* Sr2Pb4O4BrCl3 [P1]: HSE06 (remark: doubtful: it includes the strain energy of another functional's geometry) enthalpy of mixing ΔH_mix from the C2/m end members SrPb₂O₂Cl₂ and SrPb₂O₂Br₂ 1.003 meV/atom
* 4Hb-tantalum diselenide, gold atom occupying a tantalum lattice site (site 1 of 2), 25% Au doping: HSE06+D3(BJ) density of states N(E) averaged over approximately EF ± 0.4 eV 0.512 states/eV per atom
* Y₂IrSi₂ [C2/m], (010) face, 6.3 Å slab: HSE06 theoretical energy band gap 0.00 eV
* Cu₂SiGeO₆ [Pmm2]: LDA theoretical energy band gap 0.00 eV
* Si₈C₂Sn₃Ge₃ [C2]: r²SCAN mean separation ⟨d⟩ between germanium and its 4 closest neighbors 2.403 Å, mean separation ⟨d⟩ between tin and its 4 closest neighbors 2.545 Å
* CaYPd₆ [P4/mmm], zirconium atom occupying a calcium lattice site, on 1 of 4 sublattice sites: HSE03 density of states N(E) averaged over approximately EF ± 0.4 eV 0.411 states/eV per atom
* Pt₃Ni₂Au [P4/mmm]: GGA-PBEsol transverse elastic wave velocity in the polycrystal 2.018 km s⁻¹, elastic-constant Debye temperature TD 281.5 K
* BaZrN₂, film, in (100) orientation,, thickness ~10 Å, Ca replacing the outermost Ba atoms: sX-LDA CBM depth below vacuum 1.94 eV
* SrZn₃Ga₂ [P6/mmm], neutral strontium vacancy defect, 36-atom simulation cell: HSE06 density of states N(E) averaged over approximately EF ± 0.4 eV 0.279 states/eV per atom
* AgInBi [F4̄3m], (110) face, 4.8 Å slab: r²SCAN (remark: doubtful) density of states N(E) averaged over approximately EF ± 0.2 eV 0.558 states/eV per atom
* Cs2MgBrCl3 [Immm]: HSE06 V/N 33.7 Å^3/atom
* MgAg3 [P63/mmc], (0001) surface, 9.5 Å film: GGA-PBEsol (remark: doubtful) density of states N(E) averaged over approximately EF ± 0.2 eV 0.345 states/eV per atom
* YPdAuAg [I4̄m2], (100) face, 4.2 Å slab: HSE06 theoretical energy band gap 0.00 eV
* Ba₂CN₂I₂ [C2/m]: HISS conduction-band effective mass 0.74 m0
* MgAl₂GeO₆ [C2/c], indium atom occupying a magnesium lattice site, on 1 of 4 sublattice sites: GGA-PBEsol net magnetic moment of the simulation cell (spin only) 0.926 Bohr magnetons, maximum spin magnetic moment on a single atom 0.268 Bohr magnetons
* monoclinic ruthenium tetraphosphide, (010) face, 11.6 Å slab: HSEsol CBM depth below vacuum 4.68 eV